At the TASK level, K3RbHgP2 (space group #160) shows an electron effective mass of 1.14 m_e.